Co4ZnGa3 in No. 166, (10-10) surface, 5.8 Å film
functional: HSE06
calculated E_gap: 0.00 eV

IrGaO4 in I41md
functional: BLYP
calculated E_gap: 0.00 eV

CsRbAuP in No. 40, neutral interstitial helium, 32-atom cell
functional: r2SCAN0
calculated max. energy gap near EF: 2.426 eV
calculated HOMO-LUMO gap: 2.426 eV

Au3Zn in No. 187, (11-20) surface, 5.8 Å film
functional: r2SCAN
mean nearest-neighbour distance: 2.598 Å
geometric slab thickness excluding atomic radii: 4.466 Å
shortest interatomic distance: 2.544 Å

Mn2FeAs in No. 216
functional: PBEsol
density of states within about 0.4 eV of the Fermi energy: 0.755 states/eV per atom
electron spin polarization in an energy window around EF: 75.50 %
maximum local spin moment: 2.616 μB

BaMg2AuAg in No. 107, (100) surface, 6.7 Å film
functional: HSEsol
density of states within about 0.2 eV of the Fermi energy: 0.395 states/eV per atom

CaYTeSe in R3m
functional: HSE06
remark: doubtful: it includes the strain energy of another functional's geometry
formation energy per atom: -1.85 eV atom⁻¹

Zn7Se6Te in Imm2
functional: HISS+SOC
calculated max. energy gap near EF: 2.279 eV
calculated HOMO-LUMO gap: 2.279 eV